First-principles data

- 2H-carborundum (P63mc), started as wurtzite: PBEsol (remark: doubtful: it includes the strain energy of another functional's geometry) energy relative to the P63mc structure 4.16 meV/atom